- bcc Ba, -1.2% [111] uniaxial strain: PBEsol density of states within about 0.2 eV of the Fermi level 1.224 states/eV per atom, mean Fermi velocity 3.994 10⁵ m/s, Drude plasma energy (mean over directions) 3.070 eV, Drude plasma energy (in the basal plane) 3.073 eV, Drude plasma energy (along c) 3.064 eV, resistivity times mean free path, ρλ (mean over directions) 22.33 10⁻¹⁶ Ω m²
- Ta2WIr (space group #123): PBE density of states within about 0.2 eV of the Fermi level 0.641 states/eV per atom